Simulation summary

At the binary-encounter-Bethe (BEB) theory on Hartree-Fock orbitals with an ωB97M-V threshold level, gaseous GaCl3(NMe3) (name: trichloro(trimethylamine)gallium) (remark: this method missed its lab check) shows a peak total electron-impact ionization cross section of 21.2 Å².